| compound | system | method | remark | core-level Cl 2p3/2 binding-energy shift (relative to Cl bonded to Nb in gaseous NbCl5, a mean over 5 such atoms, after adding the adsorbate-free surface's work function) [eV] |
|---|---|---|---|---|
| pristine NiSi(010) in the Pnma setting with b as the smallest lattice parameter | Cl atom (in Cl3Nb; bonded to Nb, and to Ni of the surface) of reacted NbCl5 (split into Cl3Nb (on Ni and Si), Cl (on Si) and Cl (on Ni and Si)), surface concentration Γ = 0.89 nm⁻² | PBEsol ΔSCF on r2SCAN+rVV10 geometries | not checked against measurements; the thin slab distorts; the surface is metastable, as it has a lower form; other products may be lower | -2.75 |